DFT results

Q: What does hybrid DFT (HSE06) give for a substitutional antimony impurity at the bismuth site (next to 6 Hf) in ordered Hf1.5Zr0.5BiP [P3m1, trigonal] (12.5% Sb)?
A: The density of states N(E) averaged over approximately EF ± 0.4 eV is 0.229 states/eV per atom.

Q: What does hybrid DFT (HSE06) give for the neutral aluminum vacancy in La3CuAl3Si2 [P31m, trigonal] (27-atom cell)?
A: The density of states N(E) averaged over approximately EF ± 0.4 eV is 0.359 states/eV per atom.

Task: estimate the hybrid DFT (HSE06) result for Co3Pd2 [P-6m2, hexagonal].
Answer: density of states N(E) averaged over approximately EF ± 0.4 eV 0.470 states/eV per atom, DOS spin polarization near EF -53.65 % and maximum local spin moment 2.372 Bohr magnetons

Task: estimate the hybrid DFT (HSE06) result for substitutional vanadium in hcp ruthenium (2.78% V).
Answer: density of states N(E) averaged over approximately EF ± 0.4 eV 0.629 states/eV per atom

Task: estimate the hybrid DFT (HSE06) result for Ba2LaPd4Sn3 [P-4m2, tetragonal].
Answer: density of states N(E) averaged over approximately EF ± 0.4 eV 0.481 states/eV per atom

Q: What does vdW-DF-cx give for PtPdNi4 [F-43m, cubic]?
A: The density of states N(E) averaged over approximately EF ± 0.4 eV is 1.771 states/eV per atom, the DOS spin polarization near EF is -49.84 % and the maximum local spin moment is 0.621 Bohr magnetons.

Q: What does optB88-vdW give for the neutral germanium vacancy in LaTiGe3 [P6_3/mmc, hexagonal] (30-atom cell)?
A: The density of states N(E) averaged over approximately EF ± 0.4 eV is 0.442 states/eV per atom.

Q: What does r2SCAN+SOC give for the neutral vanadium vacancy (next to 2 Rh and 6 V) in V7Rh [Im-3m, cubic] (32-atom cell)?
A: The density of states N(E) averaged over approximately EF ± 0.4 eV is 1.190 states/eV per atom.

Q: What does DFT-LDA give for Ir2Si [Pnma, orthorhombic]?
A: The density of states N(E) averaged over approximately EF ± 0.4 eV is 0.499 states/eV per atom.

Q: What does SCAN+rVV10 give for Ti3Mo5 [Im-3m, cubic]?
A: The density of states N(E) averaged over approximately EF ± 0.4 eV is 1.164 states/eV per atom.

Task: estimate the HSE06+D3(BJ) result for a substitutional phosphorus impurity at the selenium site (site 1 of 6) in TaWSSe3 [Cm, monoclinic] (1 in 12).
Answer: density of states N(E) averaged over approximately EF ± 0.4 eV 0.245 states/eV per atom

Task: estimate the WC result for a substitutional yttrium impurity at the lanthanum site in LaIr2Al3 [P6/mmm, hexagonal] (1 in 6).
Answer: density of states N(E) averaged over approximately EF ± 0.4 eV 0.565 states/eV per atom

Q: What does OFR2 give for a substitutional tellurium impurity at the selenium site (site 1 of 2) in Sc5SbSe4 [C2/m, monoclinic] (1 in 12)?
A: The density of states N(E) averaged over approximately EF ± 0.4 eV is 0.588 states/eV per atom.

Q: What does hybrid DFT (HSE06) give for a substitutional gold impurity at the palladium site (next to 4 Nb and 8 Pd) in ScNbPd6 [P4/mmm, tetragonal] (1 in 24)?
A: The density of states N(E) averaged over approximately EF ± 0.4 eV is 0.357 states/eV per atom.

Task: estimate the DFT (r2SCAN) result for a substitutional magnesium impurity at the molybdenum site in beta-Mn-type Mo3Al2C (1 in 12).
Answer: density of states N(E) averaged over approximately EF ± 0.4 eV 0.511 states/eV per atom

Q: What does r2SCAN-L give for Hf2Ni9Al [P4/mmm, tetragonal]?
A: The density of states N(E) averaged over approximately EF ± 0.4 eV is 0.690 states/eV per atom.

Q: What does r2SCAN-L give for the neutral hydrogen interstitial in Hf4NbCN4 [R3m, rhombohedral] (30-atom cell)?
A: The density of states N(E) averaged over approximately EF ± 0.4 eV is 0.300 states/eV per atom.

Q: What does DFT (r2SCAN) give for a neutral platinum-on-arsenic antisite defect in Pt5TlAs [P4/mmm, tetragonal] (28-atom cell)?
A: The density of states N(E) averaged over approximately EF ± 0.4 eV is 0.521 states/eV per atom.

Task: estimate the rev-vdW-DF2 result for Nb2SiSSe [P3m1, trigonal].
Answer: density of states N(E) averaged over approximately EF ± 0.4 eV 0.468 states/eV per atom

Task: estimate the HISS result for a substitutional zinc impurity at the iridium site in A15 V3Ir (1 in 8).
Answer: density of states N(E) averaged over approximately EF ± 0.4 eV 0.465 states/eV per atom

Q: What does r2SCAN+rVV10 give for ζ-Fe2N-type ditungsten carbide?
A: The density of states N(E) averaged over approximately EF ± 0.4 eV is 0.456 states/eV per atom.

Q: What does DFT (PBEsol) give for a substitutional iron impurity at the ruthenium site in rock-salt ruthenium monohydride (1 in 16)?
A: The density of states N(E) averaged over approximately EF ± 0.4 eV is 0.594 states/eV per atom, the DOS spin polarization near EF is 1.73 %, the net μ_spin per cell is 2.103 Bohr magnetons and the maximum local spin moment is 1.856 Bohr magnetons.

Q: What does DFT-LDA give for V5Mo [P-3m1, trigonal]?
A: The density of states N(E) averaged over approximately EF ± 0.4 eV is 1.408 states/eV per atom.

Task: estimate the rVV10 result for SnMoS3Se [C2/m].
Answer: density of states N(E) averaged over approximately EF ± 0.4 eV 0.494 states/eV per atom

Task: estimate the DFT-LDA result for In12Al11GeP20Sb4 [P3m1, trigonal].
Answer: density of states N(E) averaged over approximately EF ± 0.4 eV 0.098 states/eV per atom

Task: estimate the DFT (r2SCAN) result for Sc6ZnSb2 [P-62m, hexagonal].
Answer: density of states N(E) averaged over approximately EF ± 0.4 eV 1.139 states/eV per atom

Q: What does hybrid DFT (HSE06) give for a substitutional zinc impurity at the aluminum site (site 4 of 6) in Ru2NiAgAl6 [C2, monoclinic] (1 in 18)?
A: The density of states N(E) averaged over approximately EF ± 0.4 eV is 0.175 states/eV per atom.

Q: What does hybrid DFT (HSE06) give for a substitutional platinum impurity at the rhodium site in TaRh2Zn [I4/mmm, tetragonal] (1 in 16)?
A: The density of states N(E) averaged over approximately EF ± 0.4 eV is 0.261 states/eV per atom.

Q: What does N12 give for a substitutional indium impurity at the zinc site (10-fold site) in LuZn12 [C2/m, monoclinic] (1 in 24)?
A: The density of states N(E) averaged over approximately EF ± 0.4 eV is 0.220 states/eV per atom.

Task: estimate the HISS result for a substitutional tungsten impurity at the molybdenum site in MoRu2Ni2 [I4mm, tetragonal] (1 in 5).
Answer: density of states N(E) averaged over approximately EF ± 0.4 eV 0.714 states/eV per atom

Task: estimate the DFT (PBEsol) result for a substitutional manganese impurity at the iron site in ZrFe4Au [F-43m, cubic] (1 in 16).
Answer: density of states N(E) averaged over approximately EF ± 0.4 eV 0.958 states/eV per atom, DOS spin polarization near EF -30.13 %, net μ_spin per cell 29.63 Bohr magnetons and maximum local spin moment 2.030 Bohr magnetons

Q: What does rVV10 give for Hf2ZrNbS8 [P-3m1, trigonal]?
A: The density of states N(E) averaged over approximately EF ± 0.4 eV is 0.250 states/eV per atom.